{"compound": "Sr2BeAs2", "space_group": "Cmc21", "method": "HSE06", "atomic volume [Å³ per atom]": 26.6}
{"compound": "Zr4TiHfN6", "space_group": "P3m1", "method": "r2SCAN", "atomic volume [Å³ per atom]": 11.6}